First-principles data

Crystal	Symmetry	Functional	C46 [GPa]
manganese rhenium oxide (MnRe2O8)	C2/m	r2SCAN+U+rVV10	-17.1